Simulation summary

With r²SCAN, we obtain for BaIr2In9 (P6/mmm) a mean Bader charge (Ba) of 1.30 e, a mean Bader charge (Ir) of -1.36 e and a mean Bader charge (In) of 0.16 e.

With r²SCAN, we obtain for orthorhombic intermetallic Zr5Co2In4 (#55) a mean Bader charge (Zr) of 1.17 e, a mean Bader charge (Co) of -1.36 e and a mean Bader charge (In) of -0.79 e.

With r2SCAN+U, we obtain for Ca2MgCr2O8·2H2O (P-1) a mean Bader charge (Ca) of 1.65 e, a mean Bader charge (Mg) of 1.77 e, a mean Bader charge (Cr) of 2.10 e, a mean Bader charge (O) of -1.18 e and a mean Bader charge (H) of 0.65 e.

With r²SCAN, we obtain for orthorhombic Pu2P3N7 (#18) a mean Bader charge (Pu) of 2.02 e, a mean Bader charge (P) of 3.56 e and a mean Bader charge (N) of -2.10 e.

Calculations on orthorhombic intermetallic La3Pt5Al6 (#59) with r²SCAN yield a mean Bader charge (La) of 1.51 e, a mean Bader charge (Pt) of -2.81 e and a mean Bader charge (Al) of 1.59 e.

With r2SCAN+rVV10, we obtain for monoclinic KNaAuP (potassium sodium gold phosphide) (#11) a mean Bader charge (K) of 0.75 e, a mean Bader charge (Na) of 0.82 e, a mean Bader charge (Au) of -0.50 e and a mean Bader charge (P) of -1.07 e.

Calculations on orthorhombic ErCoSi2 (erbium cobalt silicide) (#63) with r²SCAN yield a mean Bader charge (Er) of 1.63 e, a mean Bader charge (Co) of -1.07 e and a mean Bader charge (Si) of -0.28 e.

Calculations on orthorhombic intermetallic Gd5Pt2In4 (#55) with r²SCAN yield a mean Bader charge (Gd) of 1.37 e, a mean Bader charge (Pt) of -1.77 e and a mean Bader charge (In) of -0.83 e.

With r²SCAN, we obtain for olivine NaYbGeO4 a mean Bader charge (Na) of 0.88 e, a mean Bader charge (Yb) of 2.22 e, a mean Bader charge (Ge) of 2.41 e and a mean Bader charge (O) of -1.38 e.

With r²SCAN, we obtain for triclinic Na6(AsF6)F6 (#2) a mean Bader charge (Na) of 0.90 e, a mean Bader charge (As) of 3.27 e and a mean Bader charge (F) of -0.72 e.

Calculations on tetragonal intermetallic Pd4Au4Zn (#139) with r²SCAN yield a mean Bader charge (Pd) of -0.01 e, a mean Bader charge (Au) of -0.17 e and a mean Bader charge (Zn) of 0.71 e.

Calculations on triclinic LiAgS4O14 (#2) with r²SCAN yield a mean Bader charge (Li) of 0.93 e, a mean Bader charge (Ag) of 1.30 e, a mean Bader charge (S) of 3.97 e and a mean Bader charge (O) of -1.29 e.

Calculations on PdAu3Zn6 (P21/m) with r²SCAN yield a mean Bader charge (Pd) of -0.49 e, a mean Bader charge (Au) of -0.71 e and a mean Bader charge (Zn) of 0.44 e.

With r2SCAN+rVV10, we obtain for RbRhNpS3 (P21/m) a mean Bader charge (Rb) of 0.82 e, a mean Bader charge (Rh) of 0.20 e, a mean Bader charge (Np) of 1.92 e and a mean Bader charge (S) of -0.98 e.

With r²SCAN, we obtain for SrPd4Ge (C2/m) a mean Bader charge (Sr) of 1.42 e, a mean Bader charge (Pd) of -0.43 e and a mean Bader charge (Ge) of 0.31 e.

Calculations on triclinic lanthanum hypophosphite (La(H2PO2)3) (#2) with r²SCAN yield a mean Bader charge (La) of 2.34 e, a mean Bader charge (H) of -0.57 e, a mean Bader charge (P) of 3.44 e and a mean Bader charge (O) of -1.54 e.